DFT results

At the DFT (r2SCAN) level, vacant O site near the boundary between Al2O3 and Al0.25Ga0.75N(0001) (N-face (000-1) Al0.25Ga0.75N/a-Al2O3 interface 2, site 1.1 Å into the Al2O3, bonded to 3 Al, EF = E_VBM of Al0.25Ga0.75N, μ from O2 molecules) (remark: one site in one model; the defect moves or rebonds away from this site; not checked against measurements) shows a ΔEf, charge state +1 of 5.11 eV, a ΔEf, charge state 0 of 6.07 eV and a ΔEf, charge state -1 of 9.38 eV.
According to ωB97M-V/SMD//B3LYP-D4, the third transition state in the aqueous cleavage of the Si-N bond of Si(NH2)3-NH2 (a cluster model of silicon nitride) by H3PO4 with H3O⁺ (3 further explicit waters, etchant at 1 mol/L, its parts already together, associative path; at this point: Si-O forms) has a Si-N WBO (bond to leaving group) of 0.49, an IAO net charge q(Si) of the central atom of 1.72 e, an IAO partial charge of the leaving nitrogen atom of -0.76 e and a Wiberg index of the developing Si···O bond of 0.20.
At the hybrid DFT (HSE06) level, H interstitial in an amorphous In-Zn mixed oxide (In:Zn = 5:1 by moles of metal) (simulation cell of 174 atoms, sample ID 7) (remark: a learned potential made the glass; the activation energy is too high, to judge by measurements) shows a minimax barrier for long-range diffusion starting at the lowest-energy site, charge state +1 of 1.35 eV.
According to rev-vdW-DF2, CH3C(CH)NCCH2 adsorbed on Si-terminated CoSi2(111) has a q_Bader(ads) of -2.07 e, a ΔΦ_ads at an area of 1.12 nm² per adsorbate of -0.90 eV and an ω_max of the adsorbate (harmonic) of 3041 cm⁻¹.
At the ωB97M-V//ωB97X-D3(BJ) level, gaseous Cu(allyl)2 (name: bis(allyl)copper) shows a proportion of C 2p character in the extra electron's orbital at the rearranged anion geometry of 59 %, a proportion of Cu 3d character in the extra electron's orbital at the rearranged anion geometry of 24 %, a proportion of Cu 4s character in the extra electron's orbital at the rearranged anion geometry of 14 % and an excess-electron orbital RMS radius, rearranged anion of 2.0 Å.
At the r2SCAN ΔSCF level, an O atom (neighbours Zn at 1.89 Å (which has 4 O), Ga at 1.97 Å (4 O), In at 2.37 Å (6 O), In at 2.37 Å (6 O); 1.89 Å from the defect) at an O vacancy (charge 0; the missing O was bonded to 1 In and 2 Ga; nearest metals Ga at 1.6 Å, Ga at 1.8 Å, In at 2.3 Å, Zn at 2.9 Å and Zn at 3.0 Å) in am-InGaZnO4 (remark: not checked against measurements; a learned potential made the glass) shows a core-electron binding energy shift ΔCEBE of O 1s from the O mean in the defect-free film of -0.23 eV.
At the PBE0-D3(BJ) on r2SCAN+rVV10 geometries level, the reaction Ti-O + H2O → Ti-OH + H-O of one molecule with one Ti-O bond in amorphous TiSi2O6 (at one 1.81 Å bond picked as typical, with the attacked Ti bonded to 4 O, and the leaving O to 1 Si and 1 Ti at an angle of 155° to the bond) (remark: a learned potential made the glass) shows a calculated gamma-point energy gap of the simulation cell before exposure to the molecule of 5.93 eV and a calculated zone-center band gap of the supercell with the intact molecule next to the reaction site of 5.63 eV.
At the r2SCAN on HSE06 geometries level, P on O's site in monoclinic HfO2 in P21/c (charge 0, spin 1/2, on the O site with 3 Hf at a mean 2.08 Å, about C1 symmetry, nucleus: Hf with 6 O at 2.03 to 2.24 Å and 1 P at 2.75 Å, 2.75 Å from the atom with the most spin) (remark: this charge is never the stable one; the isotropic part lacks core polarization) shows an A_iso(¹⁷⁷Hf) of 21.4 MHz and a ¹⁷⁷Hf anisotropic hyperfine parameter b (A∥ = a + 2b) of 2.85 MHz.
According to B3LYP-D4/C-PCM with no outer waters, aqueous [Co(HO2)3(H2O)3]⁻ (octahedral, quartet, ligand bound by 3 O, protonated at O ×3; ligand, in any protonation state: peroxide) has a highest harmonic frequency of 3811 cm⁻¹.
According to RPBE//r2SCAN+rVV10, the etch step CHF3(g) → CHF2 (on 1 Pt) + F (on 1 Pt) (CHF3 breaking its C-F bond) on bare Pt(111) surface (surface area of 1.07 nm² per cell) (remark: not checked against measurements; its electronic state is in doubt) has an adsorption energy of the unreacted molecule (negative = exothermic) of 0.19 eV and a reaction energy from the separated reactants to the product of 1.07 eV.
At the rev-vdW-DF2//r2SCAN+rVV10 level, the reaction O-H* + Ru(tmm)(CO)3 → O-Ru(CO)3(tmm·H)* (Ru(tmm)(CO)3 = tricarbonyl(trimethylenemethane)ruthenium) at a full inhibitor layer of butanethiol (bound by BuSH + OH* → C4H9S* + H2O; 3.1 per nm²) on non-crystalline Ta2O5 with 4.7 surface OH groups per square nanometer (A = 1.27 nm² per cell) (remark: not checked against measurements; one patch of a glass that a learned potential made; the slab has a lower form) shows a TS energy relative to separated reactants of 1.08 eV, an activation energy from the adsorbed state of 1.63 eV, a change in transition-state energy due to the inhibitor (inhibited − uninhibited, most favorable site on each) of 0.74 eV and a ΔE, separated reactants → adsorbed products of -0.33 eV.
At the r2SCAN-D4//ωB97X-D3(BJ) level, the reactant complex of the gas-phase ligand exchange Ni(CH2CHCH2)Cp + Zn(C2H5)2 → Ni(C2H5)Cp + Zn(CH2CHCH2)(C2H5) (calculated as a singlet) (remark: not checked against measurements) shows an enthalpy at 298 K with respect to the infinitely separated reactants of -25.1 kJ mol⁻¹.